Sb2SSeI2 in Pmc21 was studied in PBE+D3(BJ), where its cell parameter a equals 4.083 Å, its b lattice parameter equals 10.27 Å and its unit cell dimension c equals 8.540 Å.
orthorhombic NbWSe4 in Pmmn, no. 59 was studied in PBE+D3(BJ), where its cell parameter a equals 3.348 Å, its b lattice parameter equals 12.60 Å and its unit cell dimension c equals 5.795 Å.
tetragonal Mn2CoAu in P4/mmm, no. 123 was studied in PBEsol (remark: not the ground state), where its cell parameter a equals 2.955 Å, its unit cell dimension c equals 6.186 Å, its crystallographic density Dx equals 11.24 g/cm³, its average nearest-neighbor distance ⟨dNN⟩ equals 2.549 Å and its minimum atomic pair distance r_min equals 2.493 Å.
rhombohedral aluminium sulphide in R-3c, no. 167 was studied in PBEsol, where its cell parameter a equals 6.022 Å and its unit cell dimension c equals 16.30 Å.
orthorhombic CoNiCu in Imm2, no. 44 was studied in PBEsol, where its cell parameter a equals 2.465 Å, its b lattice parameter equals 3.528 Å, its unit cell dimension c equals 7.427 Å, its crystallographic density Dx equals 9.316 g/cm³, its average nearest-neighbor distance ⟨dNN⟩ equals 2.455 Å and its minimum atomic pair distance r_min equals 2.455 Å.
O-site N (NO) (6-fold site) in hexagonal Na6MgO4 in P63mc, no. 186 (substituted fraction x = 1/16) was studied in PBE, where its cell parameter a equals 7.712 Å, its unit cell dimension c equals 5.915 Å, its mean shortest interatomic distance from the doping site equals 2.106 Å and its ΔV/V (per-atom volumes) equals 0.998 %.
orthorhombic ZrSnSe4 in Imma, no. 74 was studied in PBE, where its cell parameter a equals 7.613 Å, its b lattice parameter equals 7.799 Å, its unit cell dimension c equals 11.21 Å, its crystallographic density Dx equals 5.246 g/cm³, its average nearest-neighbor distance ⟨dNN⟩ equals 2.720 Å and its mean Zr–neighbor distance (6 nearest neighbors) equals 2.719 Å.
Within PBEsol, HfZrN2 in I41/amd is found to have a cell parameter a of 4.526 Å, a unit cell dimension c of 9.047 Å, a crystallographic density Dx of 10.67 g/cm³, an average nearest-neighbor distance ⟨dNN⟩ of 2.237 Å and a minimum atomic pair distance r_min of 2.229 Å.